Simulation summary

compound  system  functional  remark  unit-cell parameter frozen at the single-layer value [Å]  interlayer binding energy per van der Waals gap [meV Å⁻²]  electrostatic potential difference (vacuum above minus vacuum below) [mV]  out-of-plane dipole moment per unit area P_2D (positive upward) [pC/m]
5-layer stack of WSe2 in AbA CaC BcB CbC BcB stacking  site order: bottom to top, uppercase = anion  rev-vdW-DF2  not checked against measurements  3.299  22.79  106.5  0.943